Compound & Case & Functional & Remark & Result \\
\hline
RhCp(CO)2 adsorbed on Rh(111) precovered with 1.9 (Cp) per nm² & 1.57 nm² cell & RPBE//rev-vdW-DF2 & the same calculation in rev-vdW-DF2 missed its lab check on clean surfaces & E$_{ads}$ (negative if bound) -0.94 eV \\
SiMe3(OMe) adsorbed on bare Ir(111) & molecularly adsorbed at 0.98 per nm² & vdW-DF2 & the same calculation in r2SCAN+rVV10 missed its lab check & adsorption energy E$_{ads}$ (negative = exothermic) -0.53 eV \\
atomic H adsorbed on TiN(111), with a full layer of NH in the places of the next N & adsorbate density 1.08 nm^-2 & rev-vdW-DF2 & not checked against measurements; an idealized termination & adsorption energy E$_{ads}$ (negative = exothermic) -2.25 eV; adsorption energy referenced to half a gas-phase H$_2$ molecule 0.18 eV \\
SiMe3(OMe) adsorbed on bare β-Mo2N(001) & molecularly adsorbed at 0.69 per nm² & vdW-DF2 & the same calculation in r2SCAN+rVV10 missed its lab check; the surface is metastable, as it has a lower form & adsorption energy E$_{ads}$ (negative = exothermic) -0.82 eV \\
Hf(NMe2)4 adsorbed on bare monoclinic ZrO2(-111) & molecularly adsorbed at 0.75 per nm² & r2SCAN+rVV10 & not checked against measurements & adsorption energy E$_{ads}$ (negative = exothermic) -3.73 eV \\
WF$_6$ on aminated monoclinic HfO$_2$(001) bearing 3.8 nm⁻² bridging NH$_2$ and 3.8 nm⁻² bridging OH & molecularly adsorbed at 0.95 per nm² & HSE06-D3//r2SCAN+rVV10 & not checked against measurements; the surface is metastable, as it has a lower form; at best metastable, as a reacted form is lower in r2SCAN+rVV10 & adsorption energy E$_{ads}$ (negative = exothermic) -1.29 eV \\
TiCl4 adsorbed on zinc-blende ZnS(110), with one H2S for each top Zn, a third of them split into SH and H & molecularly adsorbed at 0.82 per nm² & RPBE-D3//r2SCAN+rVV10 & not checked against measurements & adsorption energy E$_{ads}$ (negative = exothermic) -0.47 eV \\
SiH$_3$Cl adsorbed on the clean, buckled-dimer Ge(100)-p(2×2) surface & molecularly adsorbed at 0.78 per nm² & HSE06-D3//r2SCAN+rVV10 & the same calculation in r2SCAN+rVV10 missed its lab check; at best metastable, as a reacted form is lower in r2SCAN+rVV10 & adsorption energy E$_{ads}$ (negative = exothermic) -0.57 eV \\
H* on a-InGaZnO$_4$, OH density 6.9 nm⁻² & adsorbate density 0.86 nm^-2 & rev-vdW-DF2//r2SCAN+rVV10 & not checked against measurements; a self-trapped state could be lower; the gap nearly closes, so it's sensitive to the cell and method; one small patch, and a learned potential made the glass; the surface is metastable, as it has a lower form; a bond of the surface opens & adsorption energy E$_{ads}$ (negative = exothermic) -2.82 eV; adsorption energy referenced to half a gas-phase H$_2$ molecule -0.39 eV \\
HCN on the (111) surface of nickel & - & r2SCAN+rVV10//rev-vdW-DF2 & the same calculation in rev-vdW-DF2 missed its lab check & E$_{ads}$ (negative if bound) -1.92 eV; E$_f$ [CH$_4$(g)/NH$_3$(g)/H$_2$(g) reference] 1.67 eV \\
benzene adsorbed on hydroxylated anatase TiO2(001), with 4.7 terminal OH per nm² & molecularly adsorbed at 0.78 per nm² & HSE06-D3//r2SCAN+rVV10 & not checked against measurements; the real surface's reconstruction is left out & adsorption energy E$_{ads}$ (negative = exothermic) -0.70 eV \\
TiI4 on Al-terminated Al3Ti(110) & - & r2SCAN+rVV10//rev-vdW-DF2 & the same calculation in rev-vdW-DF2 missed its lab check; may include the slab's own magnetism & E$_{ads}$ (negative if bound) -2.67 eV; ΔE$_f$ (vs. Ti(s), HI(g), H$_2$(g)) -7.44 eV \\
N$_2$H$_4$ on the (111) surface of molybdenum & - & RPBE//rev-vdW-DF2 & the same calculation in rev-vdW-DF2 missed its lab check & E$_{ads}$ (negative if bound) -0.70 eV; E$_f$ (vs. NH$_3$(g), H$_2$(g)) 1.31 eV \\
AlH$_2$(CH$_3$O)(ads) on Al$_3$Ta(110) with Al termination & - & rev-vdW-DF2 & this method missed its lab check & E$_{ads}$ (negative if bound) -2.49 eV; reaction energy to form it from solid aluminum and gaseous CH$_4$, H$_2$O and H$_2$ -1.24 eV \\
adsorbed atomic Cl on substrate-free monolayer MoSe$_2$ & adsorbate density 0.66 nm^-2 & RPBE-D3//r2SCAN+rVV10 & not checked against measurements & adsorption energy E$_{ads}$ (negative = exothermic) -1.06 eV; adsorption energy referenced to half a gas-phase Cl$_2$ molecule 0.24 eV \\
CH$_3$C(O)NCH$_2$ on the (10-15) surface of ruthenium & - & RPBE//rev-vdW-DF2 & the same calculation in rev-vdW-DF2 missed its lab check & E$_{ads}$ (negative if bound) -2.11 eV; formation energy with CH$_4$(g), NH$_3$(g), H$_2$O(g) and H$_2$(g) as reference species 3.24 eV \\
adsorbed cyclo[CH$_2$CH$_2$CH$_2$CH$_2$CH$_2$] on the Al-terminated θ-CuAl$_2$(001) surface & - & RPBE//rev-vdW-DF2 & the same calculation in rev-vdW-DF2 missed its lab check & E$_{ads}$ (negative if bound) 0.17 eV; E$_f$ (vs. CH$_4$(g), H$_2$(g)) 4.27 eV \\
AlMe2(OiPr) adsorbed on amorphous Al2O3 with 7.2 OH per nm² & molecularly adsorbed at 0.90 per nm² & RPBE-D3//r2SCAN+rVV10 & not checked against measurements; one small patch, and a learned potential made the glass; counts from the monomer, though the vapour can be largely dimers; the surface is metastable, as it has a lower form; a bond of the surface opens & adsorption energy E$_{ads}$ (negative = exothermic) -2.12 eV \\
MoOI$_4$(ads) on Mo$_5$Si$_3$(110) with Si termination & - & optB88-vdW//rev-vdW-DF2 & the same calculation in rev-vdW-DF2 missed its lab check; some starts fell apart, so it may be short-lived & E$_{ads}$ (negative if bound) -4.41 eV; reaction energy to form it from solid molybdenum and gaseous HI, H$_2$O and H$_2$ -5.74 eV \\
chd adsorbed on Si-terminated tetragonal WSi2(112) & chd: 1,3-cyclohexadiene & r2SCAN+rVV10//rev-vdW-DF2 & the same calculation in rev-vdW-DF2 missed its lab check & E$_{ads}$ (negative if bound) -2.31 eV; E$_f$ (vs. CH$_4$(g), H$_2$(g)) 5.08 eV \\
H$_2$ on the (111) surface of copper & - & RPBE//rev-vdW-DF2 & the same calculation in rev-vdW-DF2 missed its lab check & E$_{ads}$ (negative if bound) 0.02 eV \\
PH$_3$/β-Si$_3$N$_4$(0001) adsorption system with site densities of 6.0 per nm² for OH and 6.0 per nm² for NH & molecularly adsorbed at 0.67 per nm² & ωB97M-V//r2SCAN+rVV10 & not checked against measurements; the surface is metastable, as it has a lower form & adsorption energy E$_{ads}$ (negative = exothermic) -0.35 eV \\
CH3CHCH2 adsorbed on Al/Co-terminated CoAl(110) & - & r2SCAN+rVV10//rev-vdW-DF2 & the same calculation in rev-vdW-DF2 missed its lab check; the slab's lower magnetic state isn't used & E$_{ads}$ (negative if bound) -1.67 eV; E$_f$ (vs. CH$_4$(g), H$_2$(g)) 1.50 eV \\
NH$_3$ adsorbed at the bare (110) facet of NiAl & molecularly adsorbed at 1.08 per nm² & r2SCAN+rVV10 & this method missed its lab check & adsorption energy E$_{ads}$ (negative = exothermic) -0.97 eV \\
pyridine(ads) on the bare (110) facet of W & molecularly adsorbed at 0.88 per nm² & vdW-DF2 & the same calculation in r2SCAN+rVV10 missed its lab check & adsorption energy E$_{ads}$ (negative = exothermic) -1.10 eV \\
TiF$_4$ adsorbed on the TiSi$_2$ (131) facet terminated by silicon and titanium (C54 structure, a axis shortest, c axis longest) & - & r2SCAN+rVV10//rev-vdW-DF2 & the same calculation in rev-vdW-DF2 missed its lab check; some starts fell apart, so it may be short-lived & E$_{ads}$ (negative if bound) -2.91 eV; ΔE$_f$ (vs. Ti(s), HF(g), H$_2$(g)) -8.85 eV \\
SiH(NMe2)3 adsorbed on α-cristobalite SiO2(101) with 2.4 OSiMe3 and 2.4 OH per nm² & molecularly adsorbed at 0.61 per nm² & rev-vdW-DF2//r2SCAN+rVV10 & not checked against measurements; distant slab atoms move, so it may depend on the cell's size; one of several forms of this termination & adsorption energy E$_{ads}$ (negative = exothermic) -0.61 eV \\
MoCl5 adsorbed on Si(100)-(2×1), with one OH and one H on each dimer, and every OH on the same side of the row & coverage 0.85 per nm², intact & HSE06-D3//r2SCAN+rVV10 & not checked against measurements; the gap nearly closes, so it's sensitive to the cell and method & adsorption energy E$_{ads}$ (negative = exothermic) -1.41 eV \\
SiH3(NiPr2) adsorbed on 4H-SiC(0001), with one OH on each top Si atom & coverage 1.02 per nm², intact & rev-vdW-DF2//r2SCAN+rVV10 & not checked against measurements; an idealized termination & adsorption energy E$_{ads}$ (negative = exothermic) -0.45 eV \\
Al(MeCp)I2 adsorbed on Al/Sc-terminated Al3Sc(111) & - & rev-vdW-DF2 & this method missed its lab check & E$_{ads}$ (negative if bound) -2.48 eV; reaction energy to form it from solid aluminum and gaseous CH$_4$, HI and H$_2$ 1.84 eV \\
HNMe2 adsorbed on θ-TaN(0001), with a full layer of NH in the places of the next N & molecularly adsorbed at 1.12 per nm² & rev-vdW-DF2 & not checked against measurements; an idealized termination & adsorption energy E$_{ads}$ (negative = exothermic) -0.35 eV \\
adsorbed HBr on a hydroxylated rutile SnO$_2$(110) slab with 4.7 terminal OH and 4.7 bridging OH per square nanometre & molecularly adsorbed at 0.78 per nm² & HSE06-D3//r2SCAN+rVV10 & not checked against measurements; depends on the slab's thickness; at best metastable, as a reacted form is lower in r2SCAN+rVV10 & adsorption energy E$_{ads}$ (negative = exothermic) -0.35 eV \\